Computed values

Calculations on rhombohedral RbDyO₂(101̄4) on top of tetragonal CuInS₂(101) with r²SCAN+rVV10 with HSE06 band edges (remark: 4f levels left out) yield a VBM of RbDyO₂ relative to CuInS₂ of -0.263 eV and a CBM of RbDyO₂ relative to CuInS₂ of 3.59 eV.